Calculated properties

crystal; symmetry; system; lab value; theory; remark; result
TiTa2VC4; R3m; -; -; DFT (PBEsol); -; volume 10.2 Å^3/atom
Sn2MgCl6; C2/m, monoclinic; -; -; GW (G₀W₀@PBE); -; calculated bandgap energy 4.51 eV
Ag2Co4WTi; P-4m2, tetragonal; -; -; MACE-MPA-0 (machine-learned potential); -; "stiffness matrix element C44 77.53 GPa; VRH Poisson's ratio 0.340"
ZnCu2Mn; P4/mmm, tetragonal; -0.5% biaxial strain in the (001) plane; -; PBEsol+DMFT; -; "long-time d-shell moment in the paramagnet (maximum over sites) 3.238 Bohr magnetons; largest instantaneous d-shell magnetic moment 3.443 Bohr magnetons"
VTi4Ge3; I4/mcm, tetragonal; +1.2% uniaxial strain along [110]; -; r2SCAN meta-GGA; -; "length of lattice vector a 9.962 Å; c 4.995 Å; ρ_calc 6.168 g/cc; nearest-neighbor distance averaged over all atoms 2.585 Å; minimum first-shell distance around Ge 2.498 Å; largest Ge–ligand distance in the first coordination shell 2.880 Å"
Mo2NbS3Te2Se; Cm, monoclinic; -; -; rVV10; -; formation energy -0.69 eV per atom
ScGeBiTe4; -; sheet, +3% biaxial strain in its plane; -; DFT-LDA; -; harmonic mean of the directional hole effective masses 0.552 m_0
CrV2ZnN; P4/mmm; on the lattice of CrFe2ZnN; -; DFT (PBEsol); -; "nearest-neighbor distance averaged over all atoms 2.010 Å; ⟨dNN⟩ (V site, 2-fold coordination) 1.850 Å"
SnAuLuS3; Cmcm, orthorhombic; -; -; PET-OMat-S (machine-learned potential); without LO-TO splitting; highest phonon wavenumber at q = 0 (without LO–TO splitting) 338 cm^-1
Fe2WNb3; P4/mmm, tetragonal; spins alternating (100) planes; -; DFT-LDA; -; "D(E) averaged from about 0.4 eV below to about 0.4 eV above EF 1.019 states/eV per atom; maximum site-projected spin moment 0.862 Bohr magnetons"
AgBa2B2S6; C2/m, monoclinic; -; -; HSE06 hybrid DFT; -; D(E) averaged from about 0.4 eV below to about 0.4 eV above EF 0.076 states/eV per atom
SnAgSb; P3m1, trigonal; +0.5% biaxial strain in the (0001) plane; -; r2SCAN meta-GGA; -; "length of lattice vector a 4.209 Å; c 5.009 Å; ρ_calc 7.526 g/cc; nearest-neighbor distance averaged over all atoms 2.928 Å; minimum first-shell distance around Sn 2.958 Å; largest Sn–ligand distance in the first coordination shell 2.975 Å"
In4BAs4Sb; R3m; -; -; MACE-MPA-0 (machine-learned potential); without LO-TO splitting; highest phonon wavenumber at q = 0 (without LO–TO splitting) 460 cm^-1
Zn8Sn; I4/mmm; -; -; MS1; -; volume 15.9 Å^3/atom
4H-ZnS; P6_3mc, hexagonal; +5.4% shear strain between [0001] and [1-100]; unstrained ZnS (phase not stated): electron mass = 0.28 m_e (at Γ); DFT (PBEsol); -; electron band mass 0.17 m_0
Hg3Mg3Se5Te; P3m1, trigonal; on the lattice of Cd3Hg3Se5Te; -; DFT (PBEsol); -; B0 40 GPa